{"compound": "amorphous SiO2 surface with a coverage of 4.1 OH/nm²", "system": "etch step (*O)3SiF + HF(g) + iPrOH(g) → (*O)2SiF2 + *OH + CH3(CH(CH3)(OH))(g) (HF breaking the Si-O back bond, with iPrOH as the proton's relay), Si center, neighbors before reaction F (1.58 Å), O (1.60 Å), O (1.61 Å) and O (1.63 Å), scission of the 1.61 Å bond, 1.45 nm² cell", "method": "HSE06-D3(BJ)//r2SCAN+rVV10 with a CCSD(T) cluster correction", "remark": "not checked against measurements; one patch of a glass that a learned potential made; one site of one small amorphous model; the reference surface relaxed to a lower form; the surface is metastable, as it has a lower form", "co-adsorption energy of both molecules before reaction (negative if bound) [eV]": -1.38}